First-principles data

G0W0@ωB97X-D3(BJ)//ωB97X-D3(BJ) gives gaseous SiI2 (name: diiodosilylene) a binding energy of occupied level 1, counted from the highest, with levels of like energy grouped of 9.1 eV, a binding energy of occupied level 2, counted from the highest, with levels of like energy grouped of 9.5 eV, a binding energy of occupied level 3, counted from the highest, with levels of like energy grouped of 10.0 eV, a binding energy of occupied level 4, counted from the highest, with levels of like energy grouped of 10.9 eV, a binding energy of occupied level 5, counted from the highest, with levels of like energy grouped of 11.2 eV and a binding energy of occupied level 6, counted from the highest, with levels of like energy grouped of 11.9 eV.
r2SCAN+rVV10 gives the ligand transfer F* + CH3OH → OCH3* + HF, which hands OCH3 to a top Si atom (originally bonded to 3 O and 1 F) on α-cristobalite SiO2(101) with 4.9 F per nm² (1.63 nm² cell) a zero-point energy correction to the activation barrier, relative to the adsorbed state of -0.07 eV, a ZPVE correction to the saddle-point energy relative to isolated reactants of -0.03 eV, a zero-point correction to the adsorption energy before reaction of 0.05 eV and a zero-point vibrational energy correction to the overall reaction energy, separated reactants to separated products of -0.05 eV.
LAK on r2SCAN geometries gives a Ga atom (bonded to 4 O at 1.84 to 1.91 Å) (the higher in coupling of 2 such) in amorphous ternary oxide containing gallium and zinc in a mole ratio of 1 to 1 (quenched, defect-free, sample ID 8) (remark: such values missed their lab check; a learned potential made the glass) a ⁷¹Ga C_Q of 10.4 MHz.
r2SCAN predicts that an In atom (neighbours O at 2.11, 2.16, 2.18 and 2.22 Å; H at 1.76 Å; nearest metal In at 3.09 Å; 1.76 Å from the defect) at an O vacancy with one H 2.3 Å away (charge -1; as H on metal; the missing O was bonded to 3 In; the metals nearest to the vacant site are In at 1.5 Å, In at 1.9 Å, In at 2.3 Å, In at 3.1 Å and In at 3.5 Å) in amorphous In-Ga-Zn oxide (In:Ga:Zn = 10:1:1) (remark: such values missed their lab check, which had only other elements; a learned potential made the glass; it may ionize in a larger cell; metals trap two of the electrons, and in HSE06 such forms are almost never as stable as charge +1) has a ¹¹⁵In NQCC (C_Q) of -329 MHz and an asymmetry parameter of the nuclear quadrupole interaction of 0.75.
r2SCAN+rVV10 gives the band of the antisymmetric C-H stretch of CH3 bonded to three Mo (the higher in wavenumber of 2 such; one mode per cell) at the reacting site after the step AlMe3 → AlMe2* + Me* on Mo(110) (clean) (in-plane cell area of 1.1 nm²) (remark: the product may have lower forms) an average interatomic distance in the bonds that stretch of 1.113 angstrom and a bond-parallel Cartesian force constant k_∥ between the two bonded atoms of 25.6 eV/Å².
HSE06 predicts that the point defect Ni_Sn in rutile SnO2 (P42/mnm, no. 136) (charge -2, spin 1, about D2h symmetry, nucleus: Sn with 6 O at 1.99 to 2.09 Å, 3.67 Å from the atom with the most spin, mean of 4 alike) (remark: the isotropic part lacks core polarization) has a smallest-magnitude principal value of the ¹¹⁹Sn hyperfine tensor of -20.7 MHz, a ¹¹⁹Sn HFC tensor principal value (second largest in magnitude) of -21.7 MHz and an A(¹¹⁹Sn) principal value (largest in magnitude) of -25.4 MHz.
r2SCAN+rVV10 gives Ga adatom on freestanding 1H-MoS2 (monolayer) with a triple S-column vacancy around one ring (most stable binding configuration) a distance of the atom from the monolayer mid-plane of 1.34 angstrom, a Bader effective charge of Ga, positive for electron loss of 0.11 e, a Hirshfeld spin moment of Ga of 0.02 Bohr magnetons, a M_tot of 1 Bohr magnetons and a closest Ga–Mo distance of 2.52 angstrom.
r2SCAN on HSE06 geometries predicts that the point defect Rh_Ga in InGaZnO4 (P2/m, no. 10) (Ga and Zn ordered in rows, charge 0, spin 1, about Cs symmetry, nucleus: In with 6 O at 2.16 to 2.24 Å, 3.67 Å from the atom with the most spin) has an indium-115 quadrupole coupling constant eQV_zz/h of 187 MHz and a spin density integrated over the atom's Voronoi cell of 0.001 electrons.
r2SCAN gives Si (P63/mmc) (hexagonal-diamond structure, in tension along [2-1-10], other stresses relaxed) (remark: this method missed its lab check) an ideal strength in tension (first peak of the true stress vs. strain curve) of 22.3 GPa and a σ_ideal/E of 0.122.
HSE06 gives the point defect C_O in hexagonal La2O3 (P-3m1, no. 164) (total magnetization (μB): 1 for q = +3, 2 for q = +2, metastable minimum for q = +3) (remark: one charge is never the lowest (negative U)) a transition level ε(3+/2+) measured from the VBM of 1.99 eV and a transition level ε(3+/2+) measured down from the CBM of 3.25 eV.
HSE06 predicts that the point defect Hf_Zn in MgZn3Se4 (P-43m, no. 215) (ordered alloy) (remark: a further charge may be stable) has a highest stable charge q of 2 e and a lower limit of the stable charge states of 0.00 e.
DD-r2SCAN gives Mg on Ga's site next to a vacancy of Ga in wurtzite GaN (P63mc) (net spin 3 μB at charge -1 and 2 μB at charge -2) (remark: the spin is unsure; the pair isn't bound at some charges) a mass-weighted displacement ΔQ between charge states -1 and -2 of 1.73 amu^½ Å and a maximum displacement of any atom between the q = -1 and q = -2 geometries of 0.12 angstrom.
TASK on r2SCAN+rVV10 geometries gives a wurtzite-phase Al0.67Sc0.33N(0001) layer between two molybdenum (110) contacts held at the same potential (8 cation planes thick, ordered alloy with zigzag chains of the rarer cation, bcc Mo strained to fit the film, abrupt single-domain model, with Ta in place of the metal of the electrode's first plane at its top interface, polarized away from the top interface) (remark: not checked against measurements) a shift in the top-interface electron SBH from the unmodified interface's of -0.36 eV.
rev-vdW-DF2 predicts that the band of the antisymmetric C-H stretch of CH3 bonded to C (4 modes per cell) at the reacting site before the step N-Hf(NH2)(NEtMe)2* + NH3 → N-Hf(NH2)2(NEtMe)* + HNEtMe (earlier: Hf(NEtMe)4 binds at N-H and loses NEtMe as HNEtMe, then NH3 replaces the grafted group's NEtMe with NH2, releasing HNEtMe) on β-Si3N4(0001) with 6.0 NH2 and 6.0 NH per nm² (1.5 nm² cell) has an average interatomic distance in the bonds that stretch of 1.103 angstrom.
r2SCAN gives migration of the aluminum interstitial in NbB2 (P6/mmm, no. 191) a magnetic moment of Al at the transition state of 0 Bohr magnetons, a saddle-point relaxation volume of 27.1 Å3, a shortest Al–B separation in the transition-state geometry of 2.17 angstrom and a shortest Al–Nb separation in the transition-state geometry of 2.56 angstrom.
DD-RSH-CAM gives the point defect Ag_Al in YAG (Y3Al5O12) (at the 16a Wyckoff position with 6 O nearest neighbours, average distance 1.92 Å) a shortest Ag–O bond length, q = +2 of 1.96 angstrom, an Ag displacement from the ideal lattice site, charge state +2 of 0.00 angstrom, a shortest Ag–O bond length, q = +1 of 1.98 angstrom, an Ag displacement from the ideal lattice site, charge state +1 of 0.00 angstrom, a shortest Ag–O bond length, q = 0 of 2.10 angstrom and an Ag displacement from the ideal lattice site, charge state 0 of 0.00 angstrom.
PBEsol gives a kink in the [011]-oriented step on the (100) surface of Rh (Fm-3m, no. 225) (non-reconstructed (11 -2 1) vicinal slab, 8.0 Å kink separation, 9.8 Å terrace width, mean for 8-coordinate rhodium atoms counting bonds up to 3.20 Å) a displacement Δz from the ideal bulk site along the outward normal of the vicinal surface of -0.09 angstrom, a mean bond strain with respect to the bulk crystal of -1.2 % and a mean energy of the filled d states (E_F set to zero) of -2.42 eV.
r2SCAN gives an In atom (bonded to 6 O; 3.90 Å from the defect) at an O vacancy (charge +2; the missing O was bonded to 1 In and 3 Zn; nearest metals Zn at 1.9 Å, Zn at 2.1 Å, In at 2.5 Å, Zn at 2.6 Å and Zn at 3.1 Å) in amorphous oxide with a metal composition of In:Ga:Zn = 2:1:3 (remark: such values missed their lab check, which had only other elements; a learned potential made the glass) a ¹¹⁵In NQCC (C_Q) of -180 MHz and an asymmetry parameter of the nuclear quadrupole interaction of 0.37.
transition-state theory on HSE06//r2SCAN+rVV10 with r2SCAN+rVV10's prefactor predicts that a lone Pd adatom on bare wurtzite ZnO(10-10) (remark: the same calculation in r2SCAN+rVV10 missed its lab check on barriers) has a Γ_hop per path in the easiest direction at 25 °C of 180000 s⁻¹, a Γ_hop per path in the easiest direction at 100 °C of 4.5e+06 s⁻¹, a Γ_hop per path in the easiest direction at 250 °C of 1.8e+08 s⁻¹ and a Γ_hop per path in the easiest direction at 400 °C of 1.4e+09 s⁻¹.
rev-vdW-DF2 predicts that outward diffusion of N at the Al-terminated Al3Ti(110) surface (the most weakly bound atom of an adsorbed layer of 10.0 N atoms/nm² (7 per cell), with the others left on the surface, from its most stable site 2.15 to 5 Å deep to that up to 2.15 Å deep) (remark: not checked against measurements; the layer reconstructs the surface, and other reconstructions may be lower; a whole plane shifted sideways, so it may depend on the slab's size; the saddle leads to a state with a displaced host atom; not the effective barrier, as the route passes a lower minimum that would trap the atom) has an E_TS − E_IS without zero-point energy of 0.79 eV.
r2SCAN+rVV10 on rev-vdW-DF2 geometries predicts that an ordered monolayer of the thiol C6HF5S (R-SH → RS* + ½ H2, R = pentafluorophenyl) on bare NiAl(110) (4.33 molecules per nm², 2 per cell) (remark: this kind of calculation missed its lab check; such changes were mostly too negative) has a work function change upon coating of -0.12 eV.
TASK on r2SCAN geometries predicts that MgZnO2 (space group 26, Pmc2₁) with an Sb concentration of 6.6×10²⁰ cm⁻³ on Zn sites (3.12% of them) (ordered alloy, neutral dopant supercell, cell not relaxed after doping (undoped r2SCAN lattice), m site, no spin-orbit) (remark: not checked against measurements; another form is close in energy, and other methods may prefer it) has a band velocity at E_F normalised to the undoped value after correction for band folding by the dopant array of 0.83, a spectral weight of the band crossing E_F after unfolding of 80 %, a site-projected band weight on Sb (Fermi surface) of 9.2 % and a contribution of the replaced host atom to the band at the Fermi surface before doping of 1.1 %.
HSE06 ΔSCF on HSE06+D3(BJ) geometries gives a W atom (bonded to 1 H at 1.69 Å and 5 Se at 2.51 to 2.54 Å; bonded to the added H; 3.1 Å into the monolayer WSe2 from the other interface) at a Se vacancy with added 2 H (charge 0; 2.0 Å into the monolayer WSe2 from the interface) in a stack of a-HfO2/1L-WSe2 heterostructure (remark: atoms' shifts narrowly missed their lab check; one small model of the interface) a change in the same atom's W 4f binding energy on introducing the defect of -0.40 eV.
r2SCAN predicts that boron diffusing along a symmetric Σ3 (112)[1-10] tilt boundary in FCC iridium (remark: this method missed its lab check) has an Arrhenius activation energy for diffusion along [1-10], including any point-defect formation term of 1.07 eV, an Arrhenius activation energy for diffusion along [11-1], including any point-defect formation term of 3.59 eV, an activation energy in the easiest direction minus the bulk value of -1.33 eV and a minimum Q_gb plus segregation energy, relative to lattice diffusion of -2.92 eV.
rev-vdW-DF2 gives P (Cmce, no. 64) (A17 structure with a shortest and b longest, sheared along [101] on (010), other stresses relaxed) a true shear stress τ at γ = 14% of 0.75 GPa, a true shear stress τ at γ = 14.9% of 0.73 GPa, a true shear stress τ at γ = 15.8% of 0.70 GPa and a true shear stress τ at γ = 17.5% of 0.60 GPa.
r2SCAN predicts that C on As's site next to O on As's site in zinc-blende AlAs (F-43m) (charge 0, Cs symmetry, local vibrational mode: the 6th highest of 12 found about its light atoms, mostly of atoms other than the defect's C and O) (remark: further local modes may be missing; may lie within the host's longitudinal optical band) has a modal KE fraction (Al neighbour, 1.95 Å from defect C) of 0.21, a modal KE fraction (Al neighbour, 2.05 Å from defect C) of 0.20, a kinetic energy distribution (KED) fraction for the more strongly contributing of 2 Al atoms located 2.04 Å from the defect C of 0.18 and a mode kinetic energy fraction on Al at 2.04 Å from the defect C atom (lower value of 2 such neighbors) of 0.18.
r2SCAN ΔSCF gives a random atom in amorphous Ga-Zn oxide (Ga:Zn = 2:1) (defect-free) (remark: not checked against measurements; a learned potential made the glass) an average Ga 2p binding energy shift of 16 sites with respect to the Ga average in the defect-free film of -0.05 eV, a Ga 2p core-level shift (CLS) from the mean Ga 2p BE of the defect-free film, minimum across 16 sites of -0.49 eV, a Ga 2p core-level binding energy shift relative to the Ga average in the defect-free film (maximum over 16 sites) of 0.30 eV, a 1σ spread of the Ga 2p core-level binding-energy shift over 16 sites of 0.22 eV, an average O 1s binding energy shift of 64 sites with respect to the O average in the defect-free film of 0.04 eV and an O 1s core-level shift (CLS) from the mean O 1s BE of the defect-free film, minimum across 64 sites of -1.05 eV.
DD-r2SCAN predicts that the In_Hf–Nb_Hf complex in baddeleyite-type HfO2 (net magnetization 0 μB (q = 0), 1 μB (q = -1)) (remark: the host also self-traps holes; such values missed their lab check) has a classical (Franck-Condon) emission energy for radiative hole capture at charge -1 of 3.42 eV and a vertical optical ionization energy, hole to the valence band, initial charge state 0 of 5.34 eV.
r2SCAN gives an added sulfur atom in amorphous Ti35Al15N50 (in one cell, at the highest saddle of the easiest endless path, with nearby atoms Ti 2.33, Ti 2.41, Ti 2.43, Ti 2.60, N 2.61, N 2.66, Ti 2.96 Å away) (remark: a learned potential made the glass; no mode is imaginary here, as the unstable one also moves the host) a sulfur vibrational wavenumber in the fixed host (lowest of three modes) of 207 cm^-1, a S vibrational frequency (host atoms fixed, middle of three modes) of 331 cm^-1 and an ω_max of the three S vibrational modes in the frozen-host approximation of 362 cm^-1.
r2SCAN predicts that the Be_Ga–Cl_O complex in β-Ga2O3 (ground-state configuration in each charge state) (remark: one charge would lose its carrier to a band; not checked against measurements) has a transition level ε(+/0) measured from the VBM of -0.09 eV, a linear pressure coefficient of ε(+1/0) − E_VBM of -10 meV/GPa and a pressure coefficient of the depth of the (+1/0) charge transition level below the conduction band edge of 55 meV/GPa.
DLPNO-CCSD(T)/CBS//B3LYP-D4 plus ωB97M-V/SMD solvation gives Ge-O bond rupture in the SiGe-oxide model cluster Ge(OH)3-OSiH3 by the F⁻ anion in aqueous media (cluster-continuum, 1 added explicit waters, etchant at 1 M, addition–elimination via an adduct) (remark: this method missed its lab check; with so few waters the separated reactants lie too high, so the etchant seems too reactive) a Gibbs free energy of the reactant complex relative to the separated reactants at 25 °C of -11.8 kJ mol⁻¹, a free energy of the Ge–F bond-forming transition state TS1 relative to the isolated reactants at 25 °C of -2.1 kJ mol⁻¹, a free energy of the adduct intermediate relative to the isolated reactants at 25 °C of -30.3 kJ mol⁻¹, a Gibbs energy at 25 °C of the second transition state, where the germanium–oxygen bond breaks, referenced to infinitely separated reactants of 22.1 kJ mol⁻¹ and a product-complex free energy at 25 °C, referenced to the free reactants of -14.9 kJ mol⁻¹.
r2SCAN predicts that B at the Σ17 (410)[001] symmetric tilt grain boundary in fcc Cu (substituting on the most compressed Cu site, one solute atom per 0.79 nm²) (remark: this method missed its lab check) has a solute segregation energy, referenced to an interstitial site in bulk Cu (negative values favour segregation) of -1.20 eV.